r2SCAN meta-GGA predicts that the (1 0 1) face of α-BaZr(PO4)2 (#12) (O-terminated, with O and 2 O beneath, from the bulk band edges) has a VBM depth below vacuum of 7.76 eV.